{"formula": "TmHo2Cs3Se6", "sg": "C2/m, monoclinic", "xc": "r2SCAN+rVV10", "formation energy [eV/atom]": -2.04}
{"formula": "Al5CoV", "sg": "P4/mmm, tetragonal", "xc": "r²SCAN", "formation energy [eV/atom]": -0.31}